DFT results

According to r2SCAN, substitutional Sn on an Zn site near the amorphous Al2O3/amorphous InGaZn4O7 interface (0.3 Å into the amorphous InGaZn4O7 from interface 1) (remark: one site in one model; shallow levels aren't counted) has a stable charge across the gap of amorphous InGaZn4O7 of 2 e. According to r2SCAN, oxygen vacancy with incorporated fluorine near the interface between amorphous HfO2 and the amorphous InGaZn4O7 beneath it (0.1 Å into the amorphous InGaZn4O7 from interface 2) (remark: one site in one model; shallow levels aren't counted) has a stable charge across the gap of amorphous InGaZn4O7 of 1 e.